Crystal  System  Theory  Remark  Favoured charge state with the Fermi energy at the 4H-SiC VBM [e]  Most stable charge state when E_F lies at the CBM of 4H-SiC [e]
C dangling bond (backed by three C, a C on a Si site of the top layer) with N in place of the C near the interface of SiO2 on the polar faces of 4H-SiC (model 4)  1.1 Å into the 4H-SiC from interface 1, the Si face, (0001), of 4H-SiC against SiO2  DFT-r2SCAN  one site in one model; shallow levels aren't counted  1  0.00